compound & system & method & remark & result \\
\hline
H/Si(110) (H-capped everywhere but the reacting site) & band of the umbrella of CH3 bonded to Si (one mode per cell) at the reacting site after the step Ga(CH3)3(g) → Ga(CH3)2* + CH3* (at two bonded surface atoms (bare Si and bare Si)), 1.3 nm² surface cell & DFT-PBEsol & not checked against measurements; the product may have lower forms & IR intensity per cell with the field normal to the surface 5.0 km/mol \\
α-cristobalite SiO2(101) with 4.9 single silanols per nm² & band of the Si-O stretch of OH bonded to Si (mixed with the bend of OH bonded to Si; motion of the slab's own bonds; 6 modes per cell) at the reacting site before the step Mo(CO)6 → Mo(CO)5* + CO, 1.6 nm² cell & DFT-PBEsol & not checked against measurements & IR intensity per cell with the field normal to the surface 380 km/mol \\
β-Si3N4(0001) with 6.0 NH2 and 6.0 NH per nm² & band of the bend of NH bonded to two Si (the highest in wavenumber of 3 such; one mode per cell) at the reacting site after the step N-H* + HfBr4 → N-HfBr3* + HBr, 1.5 nm² cell & r2SCAN+rVV10 & not checked against measurements; the product may have lower forms & IR intensity per cell with the field normal to the surface 0.0 km/mol \\
bare Ir(111) & band of the Mo-Cl stretch of Cl bonded to Ir and Mo (one mode per cell) at the reacting site after the step MoO2Cl2 → MoOCl2* + O*, 1.0 nm² cell & rev-vdW-DF2 & not checked against measurements; the product may have lower forms & IR intensity per cell with the field normal to the surface 5.4 km/mol \\
a-HfO₂ with 6.7 surface OH sites per nm² & band of the Hf-O stretch of OH bonded to Hf and Mo (mixed with the skeletal bend at Mo bonded to Cl and four O; Hf-O stretch of O bonded to Hf and Mo; one mode per cell) at the reacting site after the step O-H* + MoO2Cl2 → O-MoO2Cl* + HCl, 1.2 nm² surface cell & DFT-PBEsol & not checked against measurements; one small patch, and a learned potential made the glass; the product may have lower forms; less sure, as it couples to atoms that were held; rough, from few k-points & infrared intensity per cell, sum of the two in-plane polarizations 60 km/mol \\
a-InGaZnO₄ with 6.9 surface OH sites per nm² & band of the O-H stretch of hydrogen-bonded OH bonded to Ga and In (one mode per cell) at the reacting site after the step O-SiH2(NEt2)* + H2O → O-SiH2(OH)* + HNEt2 (earlier: SiH2(NEt2)2 binds at O-H and loses NEt2 as HNEt2), 1.2 nm² surface cell & r2SCAN+rVV10 & not checked against measurements; one small patch, and a learned potential made the glass; the product may have lower forms & IR intensity per cell with the field normal to the surface 14 km/mol \\
otherwise clean Si0.25Ge0.75(001)-2×1 & band of the bend of SiH bonded to two Ge and Si (the lower in wavenumber of 2 such; one mode per cell) at the reacting site before the step Cl* + H* → HCl(g) (at neighbouring atoms of two dimers in one row (Si-Cl and Si-H)), 2.5 nm² surface cell & DFT-PBEsol & not checked against measurements; rough, from few k-points & infrared intensity per cell, sum of the two in-plane polarizations 80 km/mol \\
clean Ru(0001) surface & band of the Ru-W stretch of W bonded to four F and three Ru (mixed with the Ru-F stretch of F bonded to Ru and W; one mode per cell) at the reacting site after the step WF5* → WF4* + F* (earlier: WF6 dissociates at its bond to F), 1.0 nm² surface cell & rev-vdW-DF2 & not checked against measurements; the product may have lower forms & IR intensity per cell with the field normal to the surface 7.6 km/mol \\
bare Mo(110) & band of the bend of CH bonded to two C and two Mo (mixed with the C-C stretch of CH bonded to two C and two Mo; the 6th highest in wavenumber of 7 such; 4 modes per cell) at the reacting site before the step C5H5* → C5H4* + H* (earlier: Cp is adsorbed alone), 1.1 nm² cell & rev-vdW-DF2 & not checked against measurements & IR intensity per cell with the field normal to the surface 1.4 km/mol \\
p(2×2) buckled-dimer reconstruction of clean Ge(100) & band of the rock of CH3 bonded to C (mixed with the rock of CH3 bonded to N; C-C stretch of CH3 bonded to C; the highest in wavenumber of 3 such; 5 modes per cell) at the reacting site after the step Hf(NEtMe)4 → Hf(NEtMe)3* + NEtMe*, 1.3 nm² surface cell & DFT-PBEsol & not checked against measurements; another conformer than in r2SCAN+rVV10; the product may have lower forms; rough, from few k-points & infrared intensity per cell, sum of the two in-plane polarizations 100 km/mol \\